formula & symmetry & case & theory & remark & result \\
\hline
elementary step CH3CNCH3* → CH3NCCH2* + H* on the Si-terminated (011) surface of MnP-type RhSi (axes b < a < c) & - & - & rev-vdW-DF2 & this method missed its lab check & reaction barrier measured from the adsorbed reactant 1.22 eV \\
non-crystalline In-Ga oxide of metal composition In:Ga = 3:1 & - & O atom (neighbours Ga at 1.90 Å (which has 4 O), In at 2.11 Å (5 O), In at 2.25 Å (6 O), In at 2.33 Å (6 O)), quenched sample no. 3, free of defects, convolved with a 1 eV broadening function, energies calibrated on the observed peak of ZnO & LAK with a full core hole on r²SCAN geometries & not checked against measurements; a learned potential made the glass & cross-section at the top of the only O K-edge NEXAFS peak 1.39 Mb \\
non-crystalline InGaZnO4 formed by cooling at 270 kelvin per picosecond & - & O vacancy (charge +1; the missing O was bonded to 2 In and 2 Zn; nearest metals Zn at 1.9 Å, In at 2.2 Å, In at 2.3 Å, Zn at 2.5 Å and Zn at 3.2 Å) & HSE06 on r²SCAN geometries & not checked against measurements; a learned potential made the glass; this form is never the stable one in HSE06 & standard deviation of the full EPR spectrum due to In, Ga and H hyperfine splittings 173.7 mT; residual In, Ga and H hyperfine-induced ESR width without the dominant nucleus (SD of the full spectrum about its centre) 35.7 mT; unpaired-spin participation ratio relative to the cell size (about 170 atoms) 0.078 \\
gaseous [Ge(OH)2]2 & - & - & PBE0-D3(BJ) & - & closest Ge-O separation between the central atom and its ligands 1.786 Å; longest Ge–O distance from central atom to ligand 2.040 Å; q(Ge) of the central atom, IAO 0.82 e; Q_Bader of the central Ge 1.33 e; internuclear distance between the central atoms 3.120 Å \\
tetragonal (P42/nmc) ZrO2 with Ca on 9.38% of the cation sites and compensating vacancies on 4.69% of the O sites & - & stress-free, one quasi-random Zr29Ca3O61 cell & DFT (r2SCAN) & not checked against measurements & pseudocubic lattice parameter, shortest axis 5.117 Å; intermediate-length cell edge in the pseudocubic setting 5.137 Å; longest cell edge in the pseudocubic setting 5.172 Å \\
the gas-phase silylation WF6 + SiH2Cl2 → W(SiHCl2)F5 + HF & - & - & transition-state theory with Eckart tunneling on CCSD(T)//ωB97X-D3(BJ) & not checked against measurements; its basis overbinds saddles with such heavy atoms, so the barrier is probably too low & log₁₀ of the second-order rate constant (cm³ molecule⁻¹ s⁻¹) in the infinite-pressure limit at 100 °C -43.6; log₁₀ of the second-order rate constant (cm³ molecule⁻¹ s⁻¹) in the infinite-pressure limit at 200 °C -37.4; log₁₀ of the second-order rate constant (cm³ molecule⁻¹ s⁻¹) in the infinite-pressure limit at 300 °C -33.3; log₁₀ of the second-order rate constant (cm³ molecule⁻¹ s⁻¹) in the infinite-pressure limit at 400 °C -30.4 \\
rhodium tin boride (Rh6Sn5B2) & P-62m & cell and coordinates from the r²SCAN meta-GGA & HSE06 + Boltzmann transport with a constant mean free path & the same calculation in r2SCAN missed its lab check & ordinary Hall effect (OHE) coefficient in a weak a-axis magnetic field at 295 K (negative for electrons) 2.68 ×10⁻¹⁰ m³/C; low-field ordinary Hall coefficient RH at 295 K for B ∥ c -2.15 ×10⁻¹⁰ m³/C; ordinary ⟨RH⟩ (295 K, B → 0, orientation average) 1.07 ×10⁻¹⁰ m³/C \\
diamond-cubic Ge & Fd-3m & Ga on Ge's site next to a vacancy of Ge, net spin 0 μB at charge -1 and 1 μB at charge -2 & hybrid DFT (HSE06) & the spin is unsure; depends on the cell's size; such values missed their lab check & reorganization energy in charge state -1, from the optimized geometry of charge state -2 0.03 eV; dimensionless Huang–Rhys coupling constant S for the defect relaxing in charge state -1 from its charge -2 geometry 4.3; ħΩ (charge -1, -1/-2 configuration coordinate) 7 meV; reorganization energy in charge state -2, from the optimized geometry of charge state -1 0.05 eV; dimensionless Huang–Rhys coupling constant S for the defect relaxing in charge state -2 from its charge -1 geometry 6.9; ħΩ (charge -2, -1/-2 configuration coordinate) 8 meV \\
Ti(NH3)I4(ads) → Ti(NH2)I4(ads) + H(ads) on TiN(100) with mixed N/Ti termination & - & - & harmonic transition-state theory on optB88-vdW//rev-vdW-DF2 & the same calculation in rev-vdW-DF2 missed its lab check on barriers & lg(k_fwd/s⁻¹) at 200 °C -3.8; lg(k_fwd/s⁻¹) at 300 °C -1.1; lg(k_fwd/s⁻¹) at 400 °C 0.9; log10 kb (s⁻¹ per site, unit coverages) at 300 °C 4.2 \\
fluorite CaF2 & - & fluorine–calcium divacancy (V_F–V_Ca), most stable geometry for each charge state & DD-r²SCAN & not checked against measurements & algebraically smallest eigenvalue of Pij, the elastic dipole tensor, in the -1 charge state with EF at the valence-band edge (positive if the crystal expands) 4.4 eV; intermediate principal value of the elastic dipole tensor (positive = expansive) for charge state -1, Fermi level at the VBM 6.5 eV; largest eigenvalue of the defect force-dipole tensor at charge -1, with the Fermi level at the valence band edge (positive when the defect expands the lattice) 6.5 eV \\
corundum (Al2O3) & - & substitutional beryllium impurity at the aluminum site (Be_Al), RTA at 300 K, 1×10²⁰ cm⁻³ defects in the +3 charge state, Be displaced from the lattice site on relaxation, without phonon–carrier scattering & r²SCAN + T-matrix and Boltzmann transport & this method missed its lab check on dopants that give free carriers; the defect's scattering is probably a little low & upper cutoff frequency for 50% of the cumulative phonon thermal conductivity 3.9 THz; mean free path below which phonons carry 50% of the heat 55 nm \\
gaseous Si2H5(NiPr2) & - & name: (diisopropylamino)disilane & ωB97M-V//ωB97X-D3(BJ) & - & vertical ionisation energy (VIE) 7.80 eV; ionization energy (adiabatic) 7.49 eV \\
the gas-phase dissociative ionization e⁻ + Mg(NEt2)(OH) → Mg(OH)⁺ + NEt2 + 2 e⁻ & - & - & PBE0-D3(BJ)//ωB97X-D3(BJ) & not checked against measurements & thermochemical threshold at 0 K 10.34 eV \\
the gas-phase dissociative ionization e⁻ + BCl3 → BCl2 + Cl⁺ + 2 e⁻ & - & - & r²SCAN-D4//ωB97X-D3(BJ) & not checked against measurements & thermochemical threshold at 0 K 17.97 eV \\
gas-phase reaction CH3C(CH2)CH3 → CH3CCH2 + CH3 & - & - & RPBE//PBE0-D3(BJ) & not checked against measurements & ΔHr(T = 298 K) 367.9 kJ mol⁻¹ \\
SiCl(CH3)3 + HCOOH → SiCl(CH3)2(OCHO) + CH4 protolysis transition state in the gas phase & - & singlet reaction channel & ωB97X-D3(BJ) & - & length of the developing hydrogen–carbon bond 1.32 Å; Mayer bond order of the forming H-C bond 0.47 \\
YF3(010) & - & reaction Y(NH3)* + NH3(g) → Y(NH3)2* at a top Y atom (originally bonded to 8 F), 1.66 nm² surface cell & r²SCAN+rVV10 & not checked against measurements; a state may be metastable & ΔE_uptake of the ligand 0.62 eV \\
gaseous WCl4⁻ & - & quartet, anion of: tungsten tetrachloride & B2GP-PLYP-D3(BJ)//ωB97X-D3(BJ) & the doublet is spin-contaminated, so the true gap may differ much & relative electronic energy of the doublet state (quartet = 0) 0.27 eV \\
GaN(0001) with a full mixed monolayer on the first-layer Ga atoms (75% OH, 25% H2O) & - & band of the O-H stretch of hydrogen-bonded OH2 bonded to Ga (the 3rd highest in wavenumber of 5 such; one mode per cell), cell area 1.0 nm² & DFT-PBEsol & not checked against measurements; the slab has an unscreened polarization field; rough, from few k-points & IR intensity per cell summed over both in-plane directions 1700 km/mol \\
intermetallic RuAl & Pm-3m & randomly placed Al vacancies, mean over directions with stationary atoms, defect-to-lattice-site ratio 6.1:100, or 12% of the aluminum positions & PBEsol + Kubo-Greenwood & not checked against measurements; run without spin, though such a defect may be magnetic & residual electrical resistivity 39.0 micro-ohm cm; specific residual resistivity of the defects ρ0/c 6.4 μΩ cm per % of sites \\
surface decomposition of MoF5* to MoF4* + F* on the Si termination of Mo3Si(110) & - & - & harmonic transition-state theory on optB88-vdW//rev-vdW-DF2 & the same calculation in rev-vdW-DF2 missed its lab check on barriers; a bond is so stretched that an adsorbate may be little more than its pieces; further bonds break past the saddle & log10 kb (s⁻¹ per site, unit coverages) at 300 °C 3.8 \\
solution-phase equilibrium C6H5O3⁻ + [Zn(H2O)6]²⁺ ⇌ [Zn(C6H5O3)(H2O)4]⁺ + 2 H2O (solvent: water) & - & ligand, in any protonation state: maltolate & PBE0-D3(BJ)/SMD//B3LYP-D4 with 12 explicit outer waters & the same calculation in ωB97M-V/SMD missed its lab check; the method's mean absolute error on like measurements is 2.2 log units; a structure keeps a stray imaginary mode & common logarithm of the equilibrium binding constant at 25 °C 9.4 \\
the gas-phase reaction Sn(NEtMe)4 + NH3 → Sn(NH2)(NEtMe)3 + HNEtMe & - & - & transition-state theory on PBE0-D3(BJ) & not checked against measurements; the barrier from the reactants' complex may be much higher & log10 k_eff (s⁻¹) per molecule at 100 Pa co-reactant pressure and 200 °C -1.8; log10 k_eff (s⁻¹) per molecule at 100 Pa co-reactant pressure and 300 °C -1.2; log10 k_eff (s⁻¹) per molecule at 100 Pa co-reactant pressure and 400 °C -0.7 \\
zinc oxide (ZnO) & - & substitutional lithium impurity at the zinc site (Li_Zn), defects of charge -1 at 1×10²⁰ cm⁻³, no scattering by free electrons or holes, mean over crystal directions & HSE06 (partly with r²SCAN force constants) + T-matrix and Boltzmann transport & the same calculation in r2SCAN missed its lab check on dopants that give free carriers; the defect's scattering is probably a little low & κL (300 K, defect IFC perturbation only) 46.8 W/m·K \\
missing O atom with 2 F atoms added, near the boundary of amorphous HfO2 on amorphous InGaZnO4 & - & in the amorphous HfO2, 0.0 Å away from interface 1 & DFT (r2SCAN) & one site in one model; a metastable level in HSE06; includes a wider rearrangement of the stack; the same calculation in HSE06 missed its lab check & defect level (+2/+1) above EV of a-InGaZnO4 0.97 eV; defect level (+1/0) above EV of a-InGaZnO4 0.84 eV \\
the gas-phase protolysis IrF6 + CH3OH → Ir(CH3O)F5 + HF & - & - & r²SCAN-D4//ωB97X-D3(BJ) & the same calculation in ωB97M-V missed its lab check on transition metals' reaction enthalpies; strong spin-orbit coupling is left out & ΔHr(T = 298 K) -60.3 kJ mol⁻¹ \\
pair of neutral F and Bi atoms in vacuum & - & spin treatment: unrestricted, state: lowest found & scalar-relativistic r²SCAN & - & ⟨S²⟩ value at R = 0.25 Å 0.00; ⟨S²⟩ value at R = 0.3 Å 0.00; ⟨S²⟩ value at R = 0.35 Å 1.01; ⟨S²⟩ value at R = 0.4 Å 2.01; ⟨S²⟩ value at R = 0.45 Å 2.01; ⟨S²⟩ value at R = 0.5 Å 2.01 \\
gaseous CH2FCHF & - & name: 1,2-difluoroethyl radical & ωB97M-V//ωB97X-D3(BJ) & - & fluorine 2p content of the orbital containing the added electron in the fragmented negative ion 86 %; carbon 2p content of the orbital containing the added electron in the fragmented negative ion 10 %; root-mean-square (RMS) radius of the attached electron's orbital in the fragmented anion 1.3 Å \\
the gas-phase silylation MoO2Cl2 + Si2Cl6 → MoO2(SiCl3)Cl + SiCl4 & - & - & PW6B95-D3(BJ)//ωB97X-D3(BJ) & not checked against measurements & singlet TS enthalpy relative to isolated reactants (T = 298 K) 200.0 kJ mol⁻¹ \\
bare Cu(111) & - & reaction Hf(NMe2)4 → C8H23HfN4* + H* (by C-H scission; Hf(NMe2)4 = tetrakis(dimethylamido)hafnium) at a full inhibitor layer of butanethiol (bound by BuSH → C4H9S* + ½ H2; 6.1 per nm²), less one molecule per cell,, 1.48 nm² cell & optB88-vdW//r²SCAN+rVV10 & not checked against measurements; a higher saddle may lie on the way & ΔE‡ relative to the separated reactants 1.90 eV; barrier height measured from the adsorbed state 2.83 eV \\
gaseous SiHI2 & - & name: diiodosilyl radical & PBE0-D3(BJ)//ωB97X-D3(BJ) & - & ionization energy (adiabatic) 7.45 eV \\
non-crystalline Ga-Zn oxide of metal composition Ga:Zn = 1:2 & - & Zn atom (neighbours O at 1.94, 1.95, 1.98 and 2.04 Å; nearest metal Zn at 2.76 Å; 2.41 Å from the defect) at interstitial H (charge 0; as H on metal; nearest metals Zn at 1.8 Å, Zn at 2.3 Å, Zn at 2.4 Å, Ga at 2.7 Å and Ga at 2.8 Å) & LAK on r²SCAN geometries & a learned potential made the glass; the structure isn't a minimum in HSE06; this form is never the stable one in HSE06 & s-orbital spin population in the atom's PAW sphere -0.002 electrons; np↑ − np↓ within the atomic PAW sphere -0.002 electrons; net spin of d character in the atom's projector augmented-wave sphere 0.007 electrons \\